DFT results

formula; system; theory; remark; core-level C 1s binding-energy shift (relative to C bonded to 3 H and Si in gaseous SiMe3(NC4H8)) [eV]
OH-terminated amorphous SiO2 (4.1 OH nm⁻²); "C atom (in a molecule with no bond to the surface; bonded to 3 H and Si; one of 3 alike) of intact adsorbed trimethyl(pyrrolidino)silane, at a coverage of 0.69/nm²"; HSE06 ΔSCF on r2SCAN+rVV10 geometries; "not checked against measurements; one small patch, and a learned potential made the glass; the surface is metastable, as it has a lower form; at best metastable, as a reacted form is lower"; 0.52